Simulation summary

Crystal & Case & Method & Remark & ¹⁷O isotropic hyperfine coupling constant [MHz] & Smallest-magnitude ¹⁷O A-tensor principal component [MHz] & Principal ¹⁷O HFCC (middle in magnitude) [MHz] & Largest-magnitude ¹⁷O A-tensor principal component [MHz] \\
\hline
a-InGaZnO$_4$ at a low density of 5.24 g/cm³ & O atom (neighbours Ga at 1.81 Å (which has 3 O), Ga at 1.83 Å (4 O), Zn at 2.24 Å (5 O); 3.34 Å from the defect) at an O vacancy holding one H (charge 0; as H on metal; the missing O was bonded to 1 In and 2 Zn; nearest metals Zn at 1.9 Å, In at 2.4 Å, Zn at 2.9 Å, Ga at 3.1 Å and Ga at 3.4 Å) & HSE06 on r2SCAN geometries & not checked against measurements; a learned potential made the glass; the structure isn't a minimum in HSE06; this form is never the stable one in HSE06 & -29.1 & -11.4 & -12.2 & -63.8 \\